DFT results

According to HSE, the (110) surface of CdSn4Te5 [I4] (13.9 Å film) (remark: doubtful) has an electron affinity of 4.1 eV. According to HISS+SOC, the (11-20) surface of LiNbO2 [R3m] (7.2 Å film) has an electron affinity of 2.4 eV.